DFT results

## CsMg4P3 in P4/mmm, #123, element: Mg
r2SCAN, harmonic results
RMS displacement of Mg along one axis at 298 K (r2SCAN): 0.104 Å